{"formula": "Nb7Mn6", "sg": "R-3m", "xc": "PET-OMat-S (machine-learned potential)", "shear modulus (Hill average) [GPa]": 45.92, "Young's modulus (Hill average) [GPa]": 126.5, "elastic constant C11 [GPa]": 229.2, "elastic constant C12 [GPa]": 138.1, "elastic constant C13 [GPa]": 144.4, "elastic constant C33 [GPa]": 235.8}